First-principles data

Calculations on Mg2Zn2SiGeO8 (Cm, monoclinic) with r2SCAN yield an excess enthalpy over a mechanical mixture of C2/m MgZnGeO4 and C2/m MgZnSiO4 of 0.729 meV atom⁻¹.

Calculations on Na2LiCu3Cl6 (P31m) with PBE yield an incompressibility of 29 GPa.

Experimentally, TiO2 (rutile, P42/mnm) has a mean surface energy of 2.2 J/m² (surface enthalpy). With PBEsol, we obtain for the (110) face of TiO2-B (10.7 Å thick film) a surface energy of 0.69 J/m2.

Calculations on a sheet of Sb2Te3 (R-3m) (3 layers) with r²SCAN+D3(BJ) yield a hole eff. mass (directional harmonic avg.) of 0.120 m_e.

With revPBE, we obtain for a 2D slab of Hf2ZrSn3Se12 a density of states N(E) averaged over approximately EF ± 0.4 eV of 0.203 states/eV per atom.

Calculations on the neutral Ir vacancy (V(Ir)) in LaIrSi3 (I4mm, tetragonal) (45-atom supercell, elemental reference states) with r²SCAN+D3(BJ) yield an E_form of 4.11 eV.

With LDA, we obtain for Mn substituting for Ni in Co3Ni2Si10 (P-1) (1 in 4) (remark: doubtful) a substitution energy E_sub of 1.21 eV.

Calculations on the (11-20) face of ScGa3C3 (P-6m2, hexagonal) (6.9 Å thick film) with r²SCAN+D3(BJ) yield an ionisation energy of 3.82 eV.

Calculations on a neutral Cu-on-Ag antisite in AgCuIn2Se4 (I-4) (32-atom cell, from the pure elements) with PW91 (remark: doubtful: it includes the strain energy of another functional's geometry) yield an E_form of 0.00 eV.

With PBE, we obtain for the (100) surface of Nb2WRuN3 (Imm2) (10.5 Å film) (remark: doubtful: it includes the strain energy of another functional's geometry) a surface energy of 1.29 J/m2.

Calculations on CsKTl2O2 (P-1, triclinic) with r2SCAN yield a volume of 26.6 Å3/atom.

Calculations on Al3InSbAs3 (R3m) with MACE-MPA-0 (machine-learned potential) yield an incompressibility of 62 GPa.

With WC, we obtain for HfGe2 (Cmcm) a density of states N(E) averaged over approximately EF ± 0.4 eV of 0.278 states/eV per atom.

With PET-OMAD-S+D3(BJ) (machine-learned potential), we obtain for WMoS2Te2 (Cm, monoclinic) a lowest optical phonon frequency at Γ (imaginary shown as negative) of 136.0 cm⁻¹.

Calculations on the (010) face of FeNiB2 (Pmc2_1, orthorhombic) (7.8 Å thick film) with LDA (remark: doubtful) yield a work function φ of 5.38 eV.

With HSE06, we obtain for a neutral S-on-Se antisite in a sheet of Ge2SSe (32-atom cell) an ionisation energy of 5.00 eV.

Calculations on the neutral Sb vacancy (V(Sb)) in In3PAsSb (P3m1, trigonal) (24-atom supercell, elemental reference states) with PET-OMat-S (machine-learned potential) yield an E_form of 1.56 eV.

Calculations on a neutral Sr-on-Sn antisite in SrSnO3 (Imma) (30-atom cell, from the pure elements) with revPBE+D3(BJ) (remark: doubtful: it includes the strain energy of another functional's geometry) yield an E_form of 3.01 eV.

With PBE, we obtain for a neutral As vacancy in Ag3As (P63/mmc) (24-atom cell) a density of states N(E) averaged over approximately EF ± 0.4 eV of 0.334 states/eV per atom.

In experiments on SiO2 (amorphous), the ionisation energy is 9.4 eV. Calculations on the (110) face of orthorhombic tridymite (SiO2) (C222_1, orthorhombic) (13.1 Å thick film) with PBEsol+D3(BJ) yield an ionisation energy of 6.96 eV.

With LDA, we obtain for the (100) face of RuCoSi2 (P2_1, monoclinic) (4.6 Å thick film) a calculated VBM–CBM gap of 0.00 eV.

With PBEsol, we obtain for Na4BrCl3 (Pm-3m) an a of 5.683 Å.

With MACE-MPA-0 (machine-learned potential), we obtain for substitutional Cd on the Au site (Cd(Au)) (next to 5 In and 3 Sb) in Au2In3Sb (R3m, rhombohedral) (1 out of 8) a substitution energy E_sub of 0.67 eV.

Calculations on Fe2P-type Pd2Ge with PBEsol yield a volume of 14.7 Å3/atom.